{"compound": "intermediate in the aqueous oxidation of the Si-Ge bond of Si(GeH3)3-GeH3 (a cluster model of SiGe) by H2O2", "system": "3 further explicit waters, etchant at 1 mol/L, multistep oxidation; at this point: adduct", "method": "B3LYP-D4/C-PCM", "Si–Ge(leaving group) distance [angstrom]": 2.544, "Si–O distance to the incoming group [angstrom]": 1.991, "∠(new bond, bond to LG) [deg]": 176}